First-principles data

compound & symmetry & system & theory & cubic forces at classical thermal displacements percent of harmonic & four phonon percent of heat carrying phonons scattering & tunnelling percent of conductivity \\
\hline
antifluorite Be$_2$C & - & for T = 300 K & r2SCAN & 13 & 8 & 1 \\
Pr$_2$ThS$_5$ & Pnma & for T = 600 K & r2SCAN & 23 & 7 & 23 \\
CuGaSeS & I212121 & at 600 K & r2SCAN & 29 & 24 & 6 \\
Zn$_2$In$_2$S$_5$ & R3m & for T = 300 K & r2SCAN+rVV10 & 20 & 14 & 4 \\